DFT results

[optB88-vdW//rev-vdW-DF2] adsorbed CH₃NHCH₂CH on Ni(111) (remark: the same calculation in rev-vdW-DF2 missed its lab check): formation energy (against CH4(g), NH3(g) and H2(g)) = 2.22 eV